DFT results

Ca₄Ru₂O₉ in #14 by r2SCAN shifted to the HSE06 gap -> static refractive index n(0) 2.36, electronic dielectric constant 5.58, real part of the complex refractive index at 589 nm 2.57, Δn (long-wavelength limit) 0.039, optical birefringence at 589 nm 0.058, photon energy hν at the 1 per micron onset of direct absorption 2.72 eV